HSE06 run on PbCd2Te3 (No. 31), neutral Cd_Te center (next to 1 Cd and 3 Pb), 24-atom cell, from the pure elements (remark: doubtful: it includes the strain energy of another functional's geometry) finished: formation enthalpy = 1.89 eV
MACE-MPA-0 (machine-learned potential) run on BaScAsO5 (No. 15), neutral V_O center (site 2 of 3), 32-atom cell, from the pure elements finished: formation enthalpy = 2.94 eV
LDA run on HfTaSSe3 (No. 156), neutral V_Hf center, 24-atom cell, from the pure elements (remark: doubtful: it includes the strain energy of another functional's geometry) finished: formation enthalpy = 6.75 eV
HSE06 run on Ag2CuSiS4 (No. 82), neutral V_Cu center, 32-atom cell, from the pure elements (remark: doubtful: it includes the strain energy of another functional's geometry) finished: formation enthalpy = 2.05 eV
HSE06 run on Sr3PdSn3Bi2 (P31m), neutral Sn-on-Bi antisite, 27-atom cell, from the pure elements (remark: doubtful: it includes the strain energy of another functional's geometry) finished: formation enthalpy = 0.33 eV
r2SCAN run on Ti2MoC2Si (No. 187), neutral V_Ti center (3-fold site), 48-atom cell, from the pure elements finished: formation enthalpy = 5.18 eV
PBEsol run on IrCo6Ni (No. 187), neutral Ir_Co center (site 2 of 2), 24-atom cell, from the pure elements finished: formation enthalpy = 0.16 eV
HSE06+D3(BJ) run on Sb2SSeTe (No. 1), neutral V_Se center (site 1 of 3), 30-atom cell, from the pure elements (remark: doubtful: it includes the strain energy of another functional's geometry) finished: formation enthalpy = 1.25 eV
LDA run on MgCdZn6S8 (No. 111), neutral Zn_S center (next to 1 Mg and 3 Zn), 32-atom cell, from the pure elements (remark: doubtful: it includes the strain energy of another functional's geometry) finished: formation enthalpy = 4.91 eV
N12 run on MgPt5Ga (No. 123), neutral V_Pt center (12-fold site), 28-atom cell, from the pure elements (remark: doubtful: it includes the strain energy of another functional's geometry) finished: formation enthalpy = 1.33 eV
PBEsol run on Cu2BiInSe4 (I-42m), neutral Cu-on-In antisite, 32-atom cell, from the pure elements finished: formation enthalpy = 1.19 eV
r2SCAN run on CaMg3Al8 (No. 156), neutral V_Al center (site 4 of 4), 36-atom cell, from the pure elements finished: formation enthalpy = 0.62 eV
HSE06 run on Pd2CuAs (No. 225), neutral Cu_As center, 32-atom cell, from the pure elements (remark: doubtful: it includes the strain energy of another functional's geometry) finished: formation enthalpy = 0.27 eV
HSE06 run on Nb4AlC2As (No. 187), neutral V_Nb center (site 1 of 2), 32-atom cell, from the pure elements (remark: doubtful: it includes the strain energy of another functional's geometry) finished: formation enthalpy = 3.58 eV
SevenNet-0+D3(BJ) (machine-learned potential) run on In2GaN3 (No. 146), neutral V_Ga center (site 1 of 2), 24-atom cell, from the pure elements finished: formation enthalpy = 7.49 eV
SOGGA run on MnPd8 (No. 139), neutral C_i center, 27-atom cell, Mn-rich (remark: doubtful: it includes the strain energy of another functional's geometry) finished: formation enthalpy = 0.57 eV
r2SCAN run on BeCdZn2S4 (No. 160), neutral Cd_Zn center (site 2 of 2), 32-atom cell, from the pure elements finished: formation enthalpy = 0.63 eV
HSE06 run on ScNi6P4 (No. 187), neutral Ni_P center (9-fold site), 33-atom cell, from the pure elements (remark: doubtful: it includes the strain energy of another functional's geometry) finished: formation enthalpy = 1.97 eV
TM run on YPdTl (P31m), neutral Pd vacancy (next to 3 Tl and 6 Y), 27-atom cell, from the pure elements (remark: doubtful: it includes the strain energy of another functional's geometry) finished: formation enthalpy = 1.89 eV
r2SCAN+SOC run on Sc6Si2Te3Se (No. 2), neutral V_Te center (site 1 of 2), 36-atom cell, from the pure elements (remark: doubtful: it includes the strain energy of another functional's geometry) finished: formation enthalpy = 3.73 eV
vdW-DF2 run on Hf2TiSi2 (P4/mbm), neutral Si vacancy, 30-atom cell, from the pure elements (remark: doubtful: it includes the strain energy of another functional's geometry) finished: formation enthalpy = 2.43 eV
LDA run on Ca5P3H (No. 193), neutral Ar_i center, 36-atom cell, from the pure elements (remark: doubtful: it includes the strain energy of another functional's geometry) finished: formation enthalpy = 2.77 eV
r2SCAN+SOC run on CaCuIn (No. 157), neutral V_Cu center (next to 3 Ca and 6 In), 27-atom cell, from the pure elements finished: formation enthalpy = 0.33 eV
r2SCAN+D3(BJ)-ATM run on Li2Cu2TeO6 (No. 12), neutral Cu_Li center, 33-atom cell, from the pure elements (remark: doubtful: it includes the strain energy of another functional's geometry) finished: formation enthalpy = 3.59 eV